First-principles data

* unsupported 7-cation-layer slab model of the (01-12) surface of α-Al2O3 (corundum, R-3c), indexing cell: 4.8 × 4.8 × 13.0 Å, adsorbates: none: r²SCAN+rVV10 (remark: the same calculation in HSE06 missed its lab check; the k-mesh can miss a band edge) ionisation energy (from the bulk band edge, face with the higher vacuum level) 9.19 eV, ionisation energy (from the bulk band edge, face with the lower vacuum level) 7.31 eV
* titanium monosilicide (TiSi) (Pnma), at stoichiometry: r²SCAN + transition-state theory with r²SCAN vibrations (remark: this method missed its lab check on diffusion in compounds; leaves out a mechanism that could be faster; a lower path may exist) Arrhenius activation energy at 300 °C of the net-transport (not tracer) diffusivity of Ti (along c) 5.85 eV, log10 of the net-transport (not tracer) diffusivity of Ti in cm²/s at 100 °C (along c) -77.8, log10 of the net-transport (not tracer) diffusivity of Ti in cm²/s at 300 °C (along c) -50.3, log10 of the net-transport (not tracer) diffusivity of Ti in cm²/s at 400 °C (along c) -42.7, prefactor of the net-transport (not tracer) diffusivity of Ti (along c) 10 cm²/s, activation volume of the net-transport (not tracer) diffusivity of Ti (along c) 1.56 atomic volumes